Simulation summary

| Formula | Symmetry | Theory | Atomic volume [Å^3/atom] |
|---|---|---|---|
| monoclinic Ti7Bi3 | C2/m | r2SCAN meta-GGA | 19 |
| orthorhombic Sc3Zr4Al | Immm | r2SCAN meta-GGA | 23 |